Computed values

formula; case; method; result
one Pb atom on free-standing graphene with a divacancy rebuilt as three pentagons and three heptagons; where it lands; r2SCAN+rVV10; "q_Bader(Pb) 0.83 e; local magnetic moment on the Pb atom from Hirshfeld partitioning 0.00 μ_B; M_tot 0 μ_B; nearest-neighbour Pb–C distance 2.35 Å"
single Pb atom on free-standing monolayer 1H-MoS2 with a single Mo vacancy; where it lands; r2SCAN+rVV10; "q_Bader(Pb) 1.02 e; local magnetic moment on the Pb atom from Hirshfeld partitioning 0.00 μ_B; M_tot 0 μ_B; nearest-neighbour Pb–S distance 2.59 Å"